AlCoBa₂ (R3m) by HSE06 => computed band gap 0.00 eV
mercury sulfide (HgS) (P6₃/mmc) by LDA => energy of formation -0.20 eV per atom [experiment: HgS (red, P3121): formation enthalpy -0.304 eV/atom (298 K)]
PtCo₄Nb (F4̄3m), -1.5% biaxial strain in the (001) plane by GGA-PBEsol => density 12.30 g/cm³, mean distance to the nearest neighbour 2.425 Å, shortest distance from Co to its first shell of neighbours 2.287 Å, longest distance from Co to its first shell of neighbours 2.345 Å, strain normal to the (001) plane 1.283 %
Cu₂CaSe₂ (P3̄m1) by HSE06 (remark: doubtful: it includes the strain energy of another functional's geometry) => energy of formation -1.04 eV per atom
Mn₂La₂O₅ (Pbam) by r²SCAN => energy of formation -2.90 eV per atom
W₂S₃ (P2₁/m), -0.5% biaxial strain in the (001) plane by MVS => density of states within about 0.2 eV of the Fermi level 0.294 states/eV per atom
RhCo₅Mo₂ (Amm2) by rev-vdW-DF2 => computed band gap 0.00 eV
PtCo₄Ti₅ (P4/mmm) by BLYP => density of states within about 0.2 eV of the Fermi level 1.203 states/eV per atom, spin polarisation near the Fermi level 16.82 %, largest spin moment on one atom 0.689 μB